DFT results

polar orthorhombic (Pca21) Hf₀.₅Zr₀.₅O₂ ((011) film at -3% biaxial strain, one quasi-random Hf16Zr16O64 cell, single domain, axis 1 the long one and 3 along the polarization as counted from fluorite) was studied in DFT (r2SCAN) (remark: not checked against measurements), where its out-of-plane d33,f of a substrate-clamped film equals -0.50 pm/V.
Pca2₁ ZrO₂ with an uncompensated oxygen-vacancy concentration of 3.12% of the O sublattice ((001) film at 0% biaxial strain, Zr32O62 cell, single domain, axis 1 the long one and 3 along the polarization as counted from fluorite) was studied in DFT (PBEsol) (remark: not checked against measurements), where its out-of-plane d33,f of a substrate-clamped film equals -5.93 pm/V.
Within DFT (PBEsol), polar orthorhombic (Pca21) ZrO2 with Sr on 6.25% of the cation sites and compensating vacancies on 3.12% of the O sites ((001) film at 0% biaxial strain, one quasi-random Zr30Sr2O62 cell, single domain, axis 1 the long one and 3 along the polarization as counted from fluorite) (remark: not checked against measurements) is found to have an out-of-plane d33,f of a substrate-clamped film of -4.42 pm/V.
Within DFT (r2SCAN), HfO₂:Y (Pca2₁, 6.25% cation-site substitution, 1.56% of O sites vacant for charge balance) ((111) film at -3% biaxial strain, one quasi-random Hf30Y2O63 cell, single domain, axis 1 the long one and 3 along the polarization as counted from fluorite) (remark: not checked against measurements) is found to have an out-of-plane d33,f of a substrate-clamped film of -4.15 pm/V.